Formula	Space group	System	Method	Remark	Result
Sc5Hg2B8	Immm	-	r²SCAN	-	net spin moment 0.00 μ_B/atom
Al3AsSe6	P31m	-	HSE06	-	computed minimum direct band gap 2.63 eV; computed band-gap energy (incl. SOC) 2.47 eV
CdGa4O7	C2/c, monoclinic	-	r²SCAN	-	net spin moment 0.00 μ_B/atom
RaAc11Sb4Te8	P-3m1, trigonal	-	r2SCAN+rVV10	-	ΔEf -1.72 eV/atom
HfV4O12	R3c, rhombohedral	-	HSE06	-	computed energy band gap 3.36 eV
La2FeGaO6	R32	-	HSE06	-	largest site-resolved magnetic moment 3.98 μB; saturation magnetization 0.00 T; FM stabilisation energy against the most favourable competing order -123 meV per magnetic atom
GaAl	P4/nmm, tetragonal	-	revTPSS	-	computed energy band gap 0.00 eV
MgPdTe(110) surface	F-43m, cubic	-	r²SCAN	-	surface energy 0.66 J/m^2
LiAlW2N4	Pnnm	interstitial H	r²SCAN	-	relaxation volume Ω_rel of an interstitial hydrogen atom 2.6 Å^3; change in total cell magnetisation on addition of one hydrogen atom 0.00 μB
Co2MnN3	Imm2, orthorhombic	-	r²SCAN	-	D_calc 5.93 g/cm^3; decomposition energy (negative if stable) 88 meV per atom; atomization energy per atom 4.62 eV/atom; DOS at EF 0.27 per eV per atom
ScAl2Se4	P-3m1, trigonal	-	r2SCAN+rVV10	-	K0 36 GPa
Al2TiTe4(0001) surface	R3m, rhombohedral	-	r2SCAN+rVV10	-	ionization energy 3.24 eV
CaZn(CO3)2	Pmna, orthorhombic	-	PBE0	-	ΔEf -1.93 eV/atom
In4Sb2Te3	Imm2	-	r2SCAN+rVV10	-	Wulff-averaged surface energy 0.48 J/m^2; degree of elongation of the equilibrium particle shape 1.1
SrMgVO5(110) surface	P2_12_12_1, orthorhombic	on: anion	r2SCAN+U	-	ΔE_H* (anion site) -2.98 eV
InClF2	C222_1, orthorhombic	-	G₀W₀@r2SCAN	-	computed electronic energy gap Eg in the G0W0 approximation 5.72 eV
CaAg2(CO3)2	R-3, rhombohedral	-	the study of doping limits (r2SCAN, against HSE06's band edges)	-	n-type doping limit below the conduction band minimum 1.26 eV; VBM-referenced Fermi energy at the hole-doping limit 0.95 eV
Ba4Sc3TcO12	R-3m, rhombohedral	-	r²SCAN	-	shear modulus 77 GPa; modulus of elasticity 192 GPa
MoTcO6	Fm-3m	(100) surface	r²SCAN	-	E_ads(H) from r2SCAN -0.80 eV
CsTi3Pb2Bi3	P-3m1, trigonal	-	r2SCAN+rVV10	the magnetic order is undecided	net spin moment 0.27 μ_B/atom
Ba5Ru2O9I2	R3m, rhombohedral	-	r2SCAN+rVV10	-	D_calc 5.40 g/cm^3; decomposition energy (negative if stable) 7 meV per atom; atomization energy per atom 5.26 eV/atom
BaLa3Ga4	Pmmn, orthorhombic	-	r²SCAN	-	K0 29 GPa
KFeSi4O10	P2_12_12, orthorhombic	element: Li	derived from the filling of voids (a learned potential's choice of filling)	-	interstitial lithium storage capacity 72 mAh/g
Zr24N31	Pm, monoclinic	-	r²SCAN	-	net spin moment 0.00 μ_B/atom
Ba2AgAsSe	P6_3/mmc, hexagonal	-	r2SCAN+rVV10	-	K0 48 GPa
Hf2TiO6	C2/c, monoclinic	-	r2SCAN+U	-	volume 10.9 Å³ per atom
Li6Sn8SbBr24	C2/c, monoclinic	-	HSEsol	-	ΔEf -0.99 eV/atom
CaPdInPb	Cmc2_1, orthorhombic	-	r²SCAN	-	K0 60 GPa
AcCo2Si2	I4/mmm, tetragonal	-	r²SCAN	-	volume 17.6 Å³ per atom
BaSr3Ag4(101) surface	Pm, monoclinic	-	r²SCAN	on the Sr side of (101), N next to Ba and Sr, H to Sr	final-state energy for NH3 dissociation onto adjacent sites (r2SCAN) -1.76 eV
Li2VF6(110) surface	P4_2/mnm, tetragonal	-	r2SCAN+rVV10	-	semilocal IP 7.21 eV; semi-local DFT electron affinity (EA) 6.34 eV
Tl2Se2O7	C2/c, monoclinic	-	r2SCAN+rVV10	-	net spin moment 0.00 μ_B/atom